DFT results

B_Ga at the Ga core of the 90° Shockley partial dislocation in gallium(III) arsenide (F-43m) (Burgers vector 1/6⟨112⟩, line along ⟨110⟩, glide plane (111), core structure: glide set, with the double-period reconstruction, one defect per 16.0 Å of line) was studied in HSE06 on r2SCAN geometries (remark: not checked against measurements), where its stable q (core site, EF − EV = Eg/2) equals 0.00 e and its thermodynamically stable defect charge state in bulk, midgap Fermi level equals 0.00 e.
Si-site In at the Si-core Frank partial dislocation of vacancy character in carborundum (P63mc) (4H polytype, b = 1/4[0001], line direction ⟨11-20⟩, fault plane (0001), lowest-energy core found, one defect every 12.3 Å along the line) was studied in HSE06 on r2SCAN geometries (remark: not checked against measurements), where its stable q (core site, EF − EV = Eg/2) equals 0.00 e, its thermodynamically stable defect charge state in bulk, midgap Fermi level equals -1 e, its charge transition level ε(+1/0) at the dislocation core, relative to the bulk VBM equals 1.36 eV, its charge transition level ε(0/-1) at the dislocation core, relative to the bulk VBM equals 1.86 eV and its 0/-1 charge-state transition energy in the bulk crystal, away from the dislocation, referenced to the bulk valence band edge equals 0.36 eV.
In replacing Ga at an edge-type threading dislocation with an a-type Burgers vector in gallium(III) nitride (P63mc) (Burgers vector 1/3⟨11-20⟩, line along [0001], glide plane (1-100), core structure: 8 ring, one defect per 10.4 Å of line) was studied in HSE06 on r2SCAN geometries (remark: not checked against measurements), where its stable q (core site, EF − EV = Eg/2) equals 0.00 e and its thermodynamically stable defect charge state in bulk, midgap Fermi level equals 0.00 e.